Computed values

crystal & system & theory & remark & result \\
\hline
OH-terminated α-Al$_{2}$O$_{3}$(0001) with 15.3 bridging OH nm⁻² & band of the bend of OH bonded to two Al (2 modes per cell) at the reacting site after the step O-H* + SiH2Cl2 → O-SiH2Cl* + HCl, 1.4 nm² supercell & DFT-PBEsol & not checked against measurements; the product may have lower forms; less sure, as it couples to atoms that were held & IR band intensity per simulation cell (electric field along the surface normal) 26 km/mol \\
OH/H-terminated Ge(100)-(2×1) (one of each per dimer, all OH on the same side of the dimer row) & band of the antisymmetric Hf-Cl stretch of Cl bonded to Hf (one mode per cell) at the reacting site after the step O-H* + HfCl4 → O-HfCl3* + HCl, 1.3 nm² supercell & DFT-PBEsol & not checked against measurements; the product may have lower forms; rough, from few k-points & I$_{IR}$ per cell (in-plane, x + y) 100 km/mol \\
NH$_{2}$/H-terminated Si(100)-(2×1) (one of each per dimer, all NH$_{2}$ on the same side of the dimer row) & band of the bend of NH bonded to Mo and Si (the lower in wavenumber of 2 such; one mode per cell) at the reacting site after the step N-H* + MoO2Cl2 → N-MoO2Cl* + HCl, 1.2 nm² supercell & DFT-PBEsol & not checked against measurements; the product may have lower forms & IR band intensity per simulation cell (electric field along the surface normal) 0.3 km/mol \\
β-Si$_{3}$N$_{4}$(0001) with 6.0 NH$_{2}$/nm² and 6.0 NH/nm² & band of the N-H stretch of hydrogen-bonded NH2 bonded to two Si (the lower in wavenumber of 2 such; one mode per cell) at the reacting site after the step N-H* + MoF6 → N-MoF5* + HF, 1.5 nm² supercell & DFT-PBEsol & not checked against measurements; the product may have lower forms; rough, from few k-points & I$_{IR}$ per cell (in-plane, x + y) 1800 km/mol \\
OH-terminated α-cristobalite SiO$_{2}$(101) with 4.9 single Si-OH groups per nm² & band of the antisymmetric C-H stretch of CH3 bonded to N (the higher in wavenumber of 2 such; 2 modes per cell) at the reacting site after the step O-H* + SiMe2(NMe2)2 → O-SiMe2(NMe2)* + HNMe2, 1.6 nm² supercell & rev-vdW-DF2 & not checked against measurements; the product may have lower forms & IR band intensity per simulation cell (electric field along the surface normal) 0.8 km/mol \\
pristine Co(0001) slab & band of the antisymmetric deformation of CH3 bonded to C (2 modes per cell) at the reacting site after the step EtSH → SEt* + H* (EtSH dissociates at a bond to H), 0.8 nm² supercell & DFT-PBEsol & not checked against measurements; the product may have lower forms & IR band intensity per simulation cell (electric field along the surface normal) 2.8 km/mol \\
pristine Ru(0001) slab & band of the C-C stretch of CH3 bonded to C (mixed with the rock of CH3 bonded to C; skeletal bend at S bonded to C and three Ru; one mode per cell) at the reacting site after the step EtSH → SEt* + H* (EtSH dissociates at a bond to H), 1.0 nm² supercell & rev-vdW-DF2 & not checked against measurements; the product may have lower forms & IR band intensity per simulation cell (electric field along the surface normal) 1.1 km/mol \\
Si$_{0.5}$Ge$_{0.5}$(100)-(2×1) at 1 ML H coverage (one H on each dimer atom) & band of the rock of CH3 bonded to Si (mixed with the antisymmetric Si-C stretch of CH3 bonded to Si; the 3rd highest in wavenumber of 3 such; 3 modes per cell) at the reacting site after the step Si-H* + SiMe3(NMe2) → Si-SiMe3* + HNMe2, 1.2 nm² supercell & DFT-PBEsol & not checked against measurements; one random arrangement of the alloy; the product may have lower forms; rough, from few k-points & I$_{IR}$ per cell (in-plane, x + y) 17 km/mol \\
clean GaN(10-10) & band of the O-H stretch of OH bonded to Ga (one mode per cell) at the reacting site after the step H2O(g) → OH* + H* (at two bonded surface atoms (bare Ga and bare N)), 1.3 nm² supercell & r2SCAN+rVV10 & not checked against measurements; the product may have lower forms & IR band intensity per simulation cell (electric field along the surface normal) 1.0 km/mol \\
4H-SiC(0001):H (1 H per top Si) & band of the Si-H stretch of SiH bonded to three C (4 modes per cell) at the reacting site after the step Si-H* + MoO2Cl2 → Si-MoO2Cl* + HCl, 1.0 nm² supercell & rev-vdW-DF2 & not checked against measurements; the product may have lower forms & IR band intensity per simulation cell (electric field along the surface normal) 22 km/mol \\
AlN(10$\bar{1}$0) passivated with one NH$_{2}$ group on every outermost Al and one H atom on every outermost N & band of the C-H stretch of CH3 bonded to N (the 3rd highest in wavenumber of 3 such; one mode per cell) at the reacting site after the step N-H* + Hf(NMe2)4 → N-Hf(NMe2)3* + HNMe2, 0.9 nm² supercell & r2SCAN+rVV10 & not checked against measurements; noisy force constants; the product may have lower forms & IR band intensity per simulation cell (electric field along the surface normal) 2.3 km/mol \\